Calculated properties

Formula & Case & Theory & Mean Mo-Ta bond length between added atoms and the substrate [Å] \\
\hline
bcc Mo(110) with one adsorbed Ta atom per cell & 112 Å² surface cell & r²SCAN & 2.64 \\